Simulation summary

We ran r2SCAN+rVV10 on a surface Cu atom (bonded to 8 Cu, and to Hf of the adsorbate; 0.3 Å below the adsorbate-free surface's top heavy atom) beside intact adsorbed HfCl4 on bare Cu(100) slab (coverage 0.99 per nm²) and found that its minimum bond distance r_min(Cu–Cu) is 2.36 Å, its longest Cu–Cu bond is 2.51 Å and its r(Cu_surf–Hf_ads) is 2.42 Å.